1. α-Al$_2$O$_3$ in No. 167, Zn$_{Al}$-V$_{Al}$ complex, lowest-energy structure taken separately for each charge: DD-r2SCAN (remark: the spin is unsure; the supercell may bias an open shell's anisotropy; not checked against measurements) dΔE_f/dε for (001) in-plane biaxial strain (positive in tension), q = -1, ε$_F$ = 0 at the VBM -325 meV/%, strain derivative of the defect formation energy for uniaxial stress along [100] (tensile strain positive), charge state -1, E$_F$ at the VBM, minimum over defect orientations -128 meV/%, maximum strain derivative of the defect formation energy over orientations, uniaxial tension along [100], charge state -1, Fermi level at the VBM -105 meV/%
2. α-quartz SiO$_2$, B$_{Si}$-Ga$_{Si}$ complex, lowest-energy structure taken separately for each charge: r2SCAN meta-GGA (remark: the supercell may bias an open shell's anisotropy; not checked against measurements) dΔE_f/dε for (001) in-plane biaxial strain (positive in tension), q = -1, ε$_F$ = 0 at the VBM 6 meV/%, strain derivative of the defect formation energy for uniaxial stress along [100] (tensile strain positive), charge state -1, E$_F$ at the VBM, minimum over defect orientations -22 meV/%, maximum strain derivative of the defect formation energy over orientations, uniaxial tension along [100], charge state -1, Fermi level at the VBM 30 meV/%
3. HfO2 in Pca21, C on O's site next to Y on Hf's site, in its lowest form at each charge: r2SCAN meta-GGA (remark: the supercell may bias an open shell's anisotropy; not checked against measurements) strain derivative of the formation energy in charge state 0 under tensile biaxial strain in the (001) plane -388 meV/%, dE_f/dε (uniaxial stress ∥ [100], tensile ε > 0, q = 0) -134 meV/%
4. MgO in Fm-3m, Ni on Mg's site, in its lowest form at each charge: HSE06 hybrid DFT (remark: the supercell may bias an open shell's anisotropy; not checked against measurements) strain derivative of the formation energy in charge state 0 under tensile biaxial strain in the (001) plane 8 meV/%, dE_f/dε (uniaxial stress ∥ [110], tensile ε > 0, q = 0) 4 meV/%